Computed values

rev-vdW-DF2 predicts that the band of the symmetric Ir-Si stretch of SiH2 bonded to three Ir (mixed with the rock of SiH2 bonded to three Ir; bend of IrH bonded to 9 Ir and Si; one mode per cell) at the reacting site before the step SiH3* → SiH2* + H* (earlier: SiH4 dissociates at its bond to H) on adsorbate-free Ir(111) (1.0 nm² per periodic cell) (remark: not checked against measurements; one H had left the Si atom beforehand, which the equation doesn't show) has an IIR per cell (E ⊥ surface) of 0.8 km/mol. r2SCAN+rVV10 predicts that the band of the rock of CH3 bonded to N (the 2nd highest in wavenumber of 3 such; one mode per cell) at the reacting site before the step O-H* + (O)2Hf(C5H5)(NMe2)* → (O)3Hf(C5H5)* + HNMe2 (earlier: HfCp(NMe2)3 binds at O-H and loses NMe2 as HNMe2, then the grafted group loses NMe2 as HNMe2 to another O-H) on amorphous SiO2 with 4.1 OH per nm² (1.5 nm² cell) (remark: not checked against measurements; one small patch, and a learned potential made the glass) has an IIR per cell (E ⊥ surface) of 1.2 km/mol.